DFT results

| Formula | Symmetry | Functional | Result |
|---|---|---|---|
| Ca2Cu4Ga3Ge | P-4m2 | DFT-r2SCAN | DOS at the Fermi level 0.36 per eV per atom |
| Ba2PdPt3As4 | P-4m2 | DFT-r2SCAN | free-carrier plasma frequency 3.95 eV; rms electron group velocity at E_F 4.67 ×10⁵ m/s; ρ_0λ product 16.8 ×10⁻¹⁶ Ω m²; minimum unscreened plasma frequency 2.07 eV; maximum plasma frequency 4.61 eV; resistivity–mean free path product along the best axis 12.3 ×10⁻¹⁶ Ω m² |
| C9H14N4O3 | Pc | DFT-HSE06 | theoretical VBM–CBM gap 4.62 eV |
| CaNi2Ir3 | P6/mmm | DFT-r2SCAN | width of the hyperbolic region 0.00 eV; mean imaginary part of the interband dielectric function from 800 to 2500 nm 58 |
| SrMg2MnN4 | Pmn21 | DFT-r2SCAN | DOS at the Fermi level 0.091 per eV per atom |
| Ti2ZnIn | I4/mmm | DFT-r2SCAN | shortest Ti–Ti bond length 2.85 angstrom; first-neighbor distance r(Zn–In) 2.85 angstrom |
| RbLiPbS2 | C2/m | r²SCAN+rVV10 | m* of holes at 3° from the a-axis 1.4 m₀; hole eff. mass (b direction) 2.1 m₀; effective mass of holes at 3° to the ab-plane normal 18 m₀ |
| C5H5NO5S | P2_12_12_1 | DFT-r2SCAN | r²SCAN energy gap without spin-orbit interaction 4.96 eV |
| CaYNi4Sn2 | P-6m2 | DFT-r2SCAN | ratio of absorption cross-section to particle volume for a small sphere suspended in water at wavelengths of 400 to 700 nm 27 μm²/μm³; ratio of absorption cross-section to particle volume for a small sphere suspended in water at wavelengths of 700 to 1350 nm 8.6 μm²/μm³ |
| CoRh2Te4 | C2/m | DFT-r2SCAN | first-neighbor distance r(Rh–Te) 2.65 angstrom; first-neighbor distance r(Co–Te) 2.71 angstrom |
| SnGe2Br6 | P-3m1 | r²SCAN+rVV10 | first-neighbor distance r(Ge–Br) 2.83 angstrom; first-neighbor distance r(Sn–Br) 2.97 angstrom |
| RhI2Br | C2/m | r²SCAN+rVV10 | intralayer electron effective mass 1.2 m₀; electron effective mass m_n* (density of states) 1.7 m₀; N_c at 300 K 5.3e+19 per cm³; gap to the next-higher conduction band 0.19 eV; hole eff. mass 2.3 m₀; in-plane effective mass of holes 2.2 m₀ |
| Ca3PdAu | P21/c | DFT-r2SCAN | ΔH_f -0.66 eV/atom |
| beryllium selenide | P4/nmm | r²SCAN+rVV10 | ΔH_f -0.79 eV/atom |
| Mg6NiFeO8 | Pmmm | r²SCAN+U | highest spin moment in any atom-centred sphere 3.40 Bohr magnetons |
| C17H17ClIN3O | Cc | r²SCAN+rVV10 | E_above_hull 277 meV atom⁻¹; atomization energy per atom 4.82 eV/atom; mass density 1.65 g/cm^3; formation energy E_f calculated with spin–orbit coupling (SOC) -0.053 eV/atom |
| Ca2LaCu6 | P6/mmm | DFT-r2SCAN | worst-axis resistivity scaling figure of merit ρ_0 × λ 16.1 ×10⁻¹⁶ Ω m² |
| FrAg2CuSe2 | C2/m | r²SCAN+rVV10 | ΔH_f -0.46 eV/atom |
| CeMnO(AsO4) | C2/c | DFT-HSE06 | theoretical VBM–CBM gap 1.98 eV |
| Y3PSe2 | P-3m1 | DFT-r2SCAN | V/N 23.6 Å³/atom |
| Yb3SiO | Pnma | DFT-HSE06 | theoretical fundamental gap including spin–orbit effects 0.00 eV |
| CsAtCl6 | R-3m | r²SCAN+rVV10 | E_above_hull 0.0 meV atom⁻¹; mass density 3.62 g/cm^3; formation energy E_f calculated with spin–orbit coupling (SOC) -0.956 eV/atom |
| ScCrSi | Pnma | DFT-r2SCAN | ⟨μ_spin(Cr)⟩ including induced moments 3.46 Bohr magnetons |
| BaYCuSi3 | Fmmm | DFT-r2SCAN | average Bader charge of Ba 1.16 e; average Bader charge of Y 1.67 e; average Bader charge of Cu -0.47 e; average Bader charge of Si -0.78 e |